{"compound": "Ba5In2Al2IrO13Cl", "space_group": "P63/mmc", "method": "r2SCAN", "VB1–VB2 splitting in the spin channel of the VBM [eV]": 0.00}
{"compound": "Eu2YTaO6", "space_group": "P2_1/c", "method": "r2SCAN", "V_zz(Ta) [×10²¹ V/m²]": -4.77, "EFG asymmetry parameter η at the Ta site": 0.80, "size of the Ta NMR quadrupolar coupling C_Q [MHz]": 366, "highest Ta NQR frequency [MHz]": 73.0}